tetragonal BaTiO3 (P4mm), Cu on Ti's site
functional: r2SCAN meta-GGA
remark: the perfect host is probably unstable at 0 K; this charge state isn't settled
r_min(Cu–O), charge state q = +1: 1.91 Å
displacement of Cu from the lattice site in charge state +1: 0.09 Å

YAG (Y3Al5O12) (Ia-3d), Cu on Al's site, on the 16a site with 6 O neighbours at a mean 1.92 Å
functional: HSE06 hybrid DFT
r_min(Cu–O), charge state q = +2: 1.89 Å
displacement of Cu from the lattice site in charge state +2: 0.00 Å
r_min(Cu–O), charge state q = +1: 1.86 Å
displacement of Cu from the lattice site in charge state +1: 0.00 Å
r_min(Cu–O), charge state q = 0: 1.98 Å
displacement of Cu from the lattice site in charge state 0: 0.00 Å